Simulation summary

H-Ge(111) surface with each top Ge atom singly terminated, etch step (*Ge)2GeF2 + HF(g) → (*Ge)GeF3 + *GeH (HF breaking the Ge-Ge back bond; once the site has reacted with 1 HF), periodic slab with a lateral area of 1.25 nm²
functional: r2SCAN+rVV10
zero-point vibrational energy (ZPVE) correction to the barrier height from the adsorbed state: -0.15 eV
zero-point energy difference, transition state minus isolated reactants: -0.07 eV
change in zero-point energy upon adsorption, before reaction: 0.08 eV
ΔZPE of reaction, from isolated reactants to product: 0.01 eV

clean Ir(111), Cl atom (bonded to 3 Ir of the surface) of reacted ClF3 (split into Cl (on Ir) and 3 × F (on Ir)), adsorbed at a surface density of 0.98 × 10¹⁴ per cm²
functional: RPBE ΔSCF on r2SCAN+rVV10 geometries
remark: not checked against measurements; other products may be lower
Cl 2p3/2 binding energy shift relative to Cl bonded to 3 F in gas-phase ClF3, with the work function of the adsorbate-free surface added: -8.30 eV

the gas-phase addition CrO2Cl2 + HCl → CrO(OH)Cl3
functional: ωB97X-D3(BJ)
Hirshfeld charge q_Cr in reactant 1: 0.70 e
H–Cl interatomic distance for the bond undergoing reaction in the second reactant: 1.28 angstrom
MBO of the reacting H–Cl bond in reactant 2: 0.99

the reaction AlH3(N(CH3)3)* → AlH3* + N(CH3)3* on Al/Ni-terminated NiAl(110) precovered with 22.4 Ni per nm², 0.94 nm² cell
functional: RPBE//rev-vdW-DF2
remark: a bond is so stretched that an adsorbate may be little more than its pieces; an adsorbed state may be short-lived; it may split as it lands; the barrier may be far too high, as the path may not begin at the reactant's lowest pose; only an estimate, as no saddle converged
activation energy (Ea) relative to the adsorbed reactant state: 0.87 eV

an isolated pair of neutral Y and Cd atoms, lowest electronic state found, positive if the Cd end is positive
functional: scalar-relativistic r2SCAN
μ(R = 0.3 Å): -0.50 D
μ(R = 0.35 Å): -2.57 D
μ(R = 0.4 Å): -0.83 D
μ(R = 0.45 Å): -0.92 D
μ(R = 0.5 Å): -1.96 D
μ(R = 0.6 Å): -3.09 D

cubic strontium titanium oxide (space group Pm-3m), arsenic-for-oxygen substitution (As_O), growth conditions chosen to minimise the dopant's formation energy, chemical potentials of -0.14 eV (As) and -4.27 eV (O) referenced to the elements
functional: r2SCAN with HSE06 band edges
remark: not checked against measurements
formation energy E_f of the defect with charge +4 for a Fermi level at the top of the valence band: -4.36 eV
formation energy E_f of the defect with charge +3 for a Fermi level at the top of the valence band: -2.82 eV
formation energy E_f of the defect with charge +2 for a Fermi level at the top of the valence band: -0.17 eV
formation energy E_f of the defect with charge +1 for a Fermi level at the top of the valence band: 2.04 eV
formation energy E_f of the defect with charge 0 for a Fermi level at the top of the valence band: 4.65 eV
formation energy E_f of the defect with charge -1 for a Fermi level at the top of the valence band: 7.09 eV

N on O's site in amorphous InGaZnO4 of low density (5.24 g/cm³)
functional: HSE06
remark: a learned potential made the glass; not checked against measurements, and a related check on crystals missed; a single hole may be bound too weakly
standard deviation over sites of the effective correlation energy U: 0.55 eV

the aqueous cleavage of the Si-Si bond of SiH2(OH)-Si(SiH3)3 (a cluster model of silicon) by HF2⁻, 3 further explicit waters, etchant at 1 mol/L, associative path
functional: PBE0-D3(BJ)/SMD//B3LYP-D4
remark: this method missed its lab check; the change with temperature is unreliable
log10 of the Eyring rate constant per bond (s⁻¹) at 80 °C and 1 M etchant: 3.8

bare RuAl (110) substrate, Cl atom (in AlCl2; bonded to Al, and to Ru of the surface) of reacted AlCl3 (split into AlCl2 (on Ru) and Cl (on Al and Ru)), adsorbed at a surface density of 1.00 × 10¹⁴ per cm²
functional: RPBE ΔSCF on r2SCAN+rVV10 geometries
remark: not checked against measurements; other products may be lower
Cl 2p3/2 core-electron binding energy shift (ΔCEBE) relative to Cl bound to Al in an isolated AlCl3 molecule once the adsorbate-free substrate's work function is added: -3.04 eV

interstitial N2 molecule in amorphous In-Ga-Zn oxide (In:Ga:Zn = 1:2:1), relative to N2 gas with EF at the conduction band minimum, for a void-adjacent site whose q = 0 configuration is molecular N2 with neither N metal-bound
functional: HISS
remark: a learned potential made the glass; not checked against measurements; without dispersion; one site in one model; includes a lasting rearrangement of the glass
defect formation energy, q = 0: 1.16 eV

rhodium aluminide (RhAl) (space group Pm-3m), random substitution of aluminum by rhodium, Al-site fraction 12%, overall site fraction 6.1/100
functional: GGA-PBEsol
g(EF), electronic density of states per atom at the Fermi level: 0.55 states/(eV atom)

gaseous HfCpF3, name: (cyclopentadienyl)trifluorohafnium
functional: ωB97M-V without VV10//ωB97X-D3(BJ)
molecular dipole moment: 3.57 D

gaseous SiH3OSiOSiH3
functional: ωB97X-D3(BJ)
molecular dipole moment: 1.32 D

amorphous ternary oxide containing indium and gallium in a mole ratio of 1 to 1, O atom (bonded to 2 In and 1 Ga at 1.84 to 2.19 Å), defect-free, melt-quenched sample 1
functional: r²SCAN
remark: such values missed their lab check; a learned potential made the glass
¹⁷O quadrupole coupling C_Q (eQV_zz/h): 3.79 MHz
EFG asymmetry parameter η: 0.77

SiO2 (amorphous, dried, strained exposed Si, 1.4 free OH/nm²), reaction PH2(tBu) → PH(tBu)* + H* (opening one of the surface's Si-O bonds; PH2(tBu) = (tert-butyl)phosphine), lateral cell area: 1.45 nm²
functional: r2SCAN+rVV10
remark: this method missed its lab check on barriers; one patch of a glass that a learned potential made; the slab has a lower form
transition-state energy relative to the adsorbed state: 1.28 eV
energy of the transition state with respect to the separated reactants: 0.00 eV

amorphous In-Ga-Zn oxide (In:Ga:Zn = 2:1:1), O atom (bonded to 1 Ga and 2 Zn at 1.81 to 1.98 Å), defect-free, quenched sample 3
functional: HSE06 on r2SCAN geometries
remark: such values missed their lab check; a learned potential made the glass; the sign means little, as η is near 1
¹⁷O quadrupole coupling C_Q (eQV_zz/h): 4.41 MHz

hafnium dioxide (HfO2) (space group Pca21), lithium in an interstitial position (Li_i), using elemental reference phases for the atomic chemical potentials
functional: rev-vdW-DF2 with HSE06 band edges
remark: a lower state may be missing; not checked against measurements
formation energy for EF in the middle of the band gap: -0.16 eV
preferred defect charge q with the electron chemical potential at mid-gap: 1 e

NO on a Si(100)-(2×1) slab whose dimer atoms each carry one F, molecularly adsorbed at 0.85 per nm²
functional: rev-vdW-DF2//r2SCAN+rVV10
remark: not checked against measurements; at best metastable, as a reacted form is lower in r2SCAN+rVV10
Ead (negative values indicate attraction to the surface): -0.26 eV

gas-phase dissociation P(tBu) → P + tBu
functional: ωB97M-V//ωB97X-D3(BJ)
remark: not checked against measurements
D_0: 2.43 eV

gaseous Zr(iPr)(OMe)3⁻, doublet, anion of: isopropyltrimethoxozirconium
functional: ωB97X-D3(BJ)
remark: the ion is at best metastable
zero-point energy: 5.816 eV

gaseous Ir(CO)(NO)⁺, doublet, cation of: carbonyl(nitrosyl)iridium
functional: ωB97X-D3(BJ)
iridium–carbon distance: 1.968 angstrom
iridium–nitrogen distance: 1.796 angstrom
C–Ir–N angle: 135 deg

intact Al–O bond near the amorphous Al2O3/amorphous InGaZn4O7 interface, 1.3 Å into the amorphous Al2O3 from interface 2, total charge 0, reaction: Al-O + H2 → Al-H + H-O
functional: RPBE
remark: one path at one site in one model; not checked against measurements
ΔE = E_final − E_initial: 2.05 eV

the gas-phase dissociative electron attachment e⁻ + Rh(hfac)(CO)2 → Rh(CO)2⁻ + hfac, hfac: hexafluoroacetylacetonato
functional: r2SCAN-D4//ωB97X-D3(BJ)
remark: not checked against measurements
thermochemical reaction threshold ΔE(0 K): 2.26 eV

Cr(CO)6 on hydroxylated anatase TiO2(001) with 4.7 terminal OH per nm², molecularly adsorbed at 0.78 per nm²
functional: RPBE-D3//r2SCAN+rVV10
remark: not checked against measurements; the real surface's reconstruction is left out
Ead (negative values indicate attraction to the surface): -0.55 eV